Computed values

Calculations on the reaction O-H* + MoO2Cl2 → O-MoO2Cl* + HCl at a full inhibitor layer of hexamethyldisilazane (bound by SiMe3(NHSiMe3) + H* → SiC3H9* + SiC3H11N; 2.8 per nm²), less one molecule per cell, on amorphous SiO2 film surface with an areal OH density of 4.1/nm² (cell footprint 1.45 nm²) with r²SCAN+rVV10 (remark: not checked against measurements; one patch of a glass that a learned potential made; the slab has a lower form) yield an energy of the transition state with respect to the separated reactants of 0.22 eV, an activation energy Ea referenced to the adsorbed state of 0.75 eV, an adsorbed-product state energy with respect to the isolated reactants of -0.29 eV and an E(separated products) − E(separated reactants) of 0.15 eV.